Simulation summary

Task: estimate the PET-OMat-S (machine-learned potential) result for Ti6CrMn2Ir3 (Cmmm).
Answer: bulk modulus K 199 GPa

Q: What does PET-OMat-S (machine-learned potential) give for Y2LuScS6 (yttrium lutetium scandium sulfide) (C2/m)?
A: The mean atomic volume is 21.6 Å³/atom.

Task: estimate the HSE06 result for the (110) surface of Fe5Co3PdNi (P4mm) (7.6 Å film).
Answer: calculated band gap 0.00 eV

Q: What does HSE06 give for neutral Ge on the Sn site in SnPtGe (tin platinum germanide) (F-43m) (supercell size: 24 atoms)?
A: The density of states within about 0.4 eV of the Fermi energy is 0.316 states/eV per atom.

Task: estimate the vdW-DF2 result for the (100) surface of Cs2TlVSe4 (cesium thallium vanadium selenide) (I-42m) (4.2 Å thick layer) (remark: doubtful: it includes the strain energy of another functional's geometry).
Answer: E_surf 0.27 J/m²

Q: What does HSE06 give for the (100) surface of TaPd3 intermetallic (Pmmn) (11.3 Å thick layer) (remark: doubtful: it includes the strain energy of another functional's geometry)?
A: The E_surf is 1.85 J/m².

Q: What does PBEsol give for La incorporated on the Sr sublattice in ordered Ba0.5Sr0.5Al2 (F-43m) (1 of 4 replaced)?
A: The density of states within about 0.4 eV of the Fermi energy is 0.502 states/eV per atom.

Q: What does vdW-DF3-opt1 give for the (110) surface of ScZrRuAg intermetallic (P4mm) (4.5 Å thick layer) (remark: doubtful: it includes the strain energy of another functional's geometry)?
A: The E_surf is 1.52 J/m².

Q: What does LDA give for N incorporated on the P sublattice in ordered GaP0.25As0.75 (P-4m2) (1 of 4 replaced) (remark: doubtful: it includes the strain energy of another functional's geometry)?
A: The substitution energy is 0.76 eV.

Task: estimate the r2SCAN+rVV10 result for Ni incorporated on the Zn sublattice (site 5 of 5) in ordered Cd0.375Zn0.625O (P3m1) (1 of 15 replaced) (remark: doubtful: the moment doesn't fit the electron count, so bands are partly filled on this k-mesh).
Answer: total spin magnetic moment of the cell 2.125 Bohr magnetons and highest spin moment of any atom 1.700 Bohr magnetons

Q: What does r2SCAN give for Cs2RhBr5 (cesium rhodium bromide) (P4/mmm)?
A: The density of states within about 0.4 eV of the Fermi energy is 0.896 states/eV per atom.

Q: What does r2SCAN give for C substituting for N in Mn3N2 (P4/mmm) (1 in 16)?
A: The density of states within about 0.4 eV of the Fermi energy is 0.313 states/eV per atom, the spin polarisation near the Fermi level is -2.34 %, the total spin magnetic moment of the cell is 0.505 Bohr magnetons and the highest spin moment of any atom is 3.532 Bohr magnetons.

Q: What does AM05 give for NaMnCl3 (sodium manganese chloride) (R-3)?
A: The highest spin moment of any atom is 4.503 Bohr magnetons.

Q: What does HISS give for neutral Sn on the Ge site in ordered SnGe1.5Si0.5N4 (R3m) (supercell size: 28 atoms)?
A: The calculated largest eigenvalue gap in the neighborhood of the Fermi level is 3.318 eV and the calculated energy of the lowest unoccupied state relative to the highest occupied state is 3.318 eV.

Q: What does BEEF-vdW give for BeCu2Cl4 (I-42m)?
A: The calculated largest eigenvalue gap in the neighborhood of the Fermi level is 2.386 eV and the calculated energy of the lowest unoccupied state relative to the highest occupied state is 2.386 eV.

Q: What does LDA+U give for Ba2NiF6 (P-3m1)?
A: The net spin moment is 0.22 μB per atom.

Task: estimate the LDA result for the (100) surface of RuZn3 (I4/mmm) (3.7 Å film).
Answer: density of states within about 0.2 eV of the Fermi energy 0.660 states/eV per atom

Task: estimate the HSE06 result for a (10-10)-cut slab of MgIr2Sn2 intermetallic (film thickness ~12 Å, plane indexed on the ordered lattice, Co replacing the outermost Ir atoms).
Answer: density of states within about 0.2 eV of the Fermi energy 0.299 states/eV per atom, spin polarisation near the Fermi level 1.88 % and highest spin moment of any atom 1.934 Bohr magnetons

Task: estimate the r2SCANh result for I substituting for Br (next to 1 Li) in LiSnBr3 (P-1) (1 in 18).
Answer: calculated largest eigenvalue gap in the neighborhood of the Fermi level 3.357 eV and calculated energy of the lowest unoccupied state relative to the highest occupied state 3.357 eV

Q: What does LDA give for the (001) surface of Rh4InSe8 (rhodium indium selenide) (F-43m) (15.8 Å thick layer)?
A: The work function φ is 5.46 eV.

Q: What does HSE06 give for the (100) surface of HfGeO4 (P-421m) (4.6 Å thick layer)?
A: The average nearest-neighbor distance ⟨dNN⟩ is 1.841 angstrom, the film thickness (nucleus to nucleus) is 4.269 angstrom and the minimum distance between any two atoms is 1.783 angstrom.

Task: estimate the HISS result for the (11-20) surface of Ga2Al2BAs5 (R3m) (5.8 Å thick layer).
Answer: ionization potential 5.28 eV

Q: What does SOGGA give for a neutral vacancy on the Mg sublattice (site 1 of 5) in Mg14InBi intermetallic (P4/mmm) (supercell size: 32 atoms)?
A: The density of states within about 0.4 eV of the Fermi energy is 0.396 states/eV per atom.

Q: What does B3LYP give for ordered In0.25Al0.625Ga0.125Te0.25Se0.25S0.5 (Cm) (remark: doubtful: it includes the strain energy of another functional's geometry)?
A: The ΔE_mix vs. Cm In2Al5GaTe4S4 and Cm In2Al5GaSe4S4 is -1.499 meV per atom.